{"formula": "parallel bilayer of GaSe-type InTe with its upper layer shifted 5/12 of the cell's long diagonal from AbbA AbbA stacking", "case": "sites lettered from the bottom, anions in capitals, AbbA BccB is at 1/3", "xc": "r2SCAN+rVV10", "remark": "not checked against measurements", "relative energy with respect to AbbA BccB stacking [meV per unit cell]": 12.62, "interlayer spacing d (between the facing atomic planes) [Å]": 3.471, "dipole potential step (upper vacuum relative to lower vacuum) [mV]": -20.8}
{"formula": "bilayer of GaSe-type GaInTe2 (Te-In-Ga-Te from the bottom) on GaSe-type GaInTe2 (Te-Ga-In-Te from the bottom) in AbbA AbbA stacking", "case": "stacking sequence read from the bottom up, capital letters denote anions", "xc": "optB86b-vdW", "remark": "not checked against measurements; sensitive to the choice of valence shells", "relative energy with respect to AbbA BccB stacking [meV per unit cell]": 97.20, "interlayer spacing d (between the facing atomic planes) [Å]": 4.091}
{"formula": "bilayer of GaSe-type Ga2SeTe (Se-Ga-Ga-Te from the bottom) in AbbA AbbA stacking", "case": "stacking sequence read from the bottom up, capital letters denote anions", "xc": "HSE06-D3(BJ) on r2SCAN+rVV10 geometries", "remark": "not checked against measurements; sensitive to the layer spacing, which this method didn't relax", "relative energy with respect to AbbA BccB stacking [meV per unit cell]": 130.49}
{"formula": "bilayer of GaSe-type GaInS2 (S-In-Ga-S from the bottom) on GaSe-type GaInS2 (S-Ga-In-S from the bottom) with its upper layer shifted 5/12 of the cell's long diagonal from AbbA AbbA stacking", "case": "sites lettered from the bottom, anions in capitals, AbbA BccB is at 1/3", "xc": "r2SCAN+rVV10", "remark": "not checked against measurements", "relative energy with respect to AbbA BccB stacking [meV per unit cell]": 8.11, "interlayer spacing d (between the facing atomic planes) [Å]": 3.147, "dipole potential step (upper vacuum relative to lower vacuum) [mV]": 2.6}
{"formula": "parallel bilayer of GaSe-type AlS on GaS in AbbA CaaC stacking", "case": "stacking order: bottom → top, anions: uppercase, in-plane lattices: strained to match", "xc": "HSE06-D3(BJ) on r2SCAN+rVV10 geometries", "remark": "not checked against measurements; sensitive to the layer spacing, which this method didn't relax", "relative energy with respect to AbbA BccB stacking [meV per unit cell]": -0.78}
{"formula": "bilayer of GaSe-type GaInSe2 (Se-In-Ga-Se from the bottom) on GaSe-type GaInSe2 (Se-Ga-In-Se from the bottom) in AbbA AbbA stacking", "case": "stacking sequence read from the bottom up, capital letters denote anions", "xc": "LDA", "remark": "not checked against measurements", "relative energy with respect to AbbA BccB stacking [meV per unit cell]": 64.65, "interlayer spacing d (between the facing atomic planes) [Å]": 3.687}
{"formula": "a parallel bilayer of GaSe midway between AbbA BccB and AbbA CaaC stacking", "case": "at +4% biaxial strain, sites lettered from the bottom, anions in capitals", "xc": "r2SCAN+rVV10", "remark": "not checked against measurements", "relative energy with respect to AbbA BccB stacking [meV per unit cell]": 17.70, "interlayer spacing d (between the facing atomic planes) [Å]": 3.357}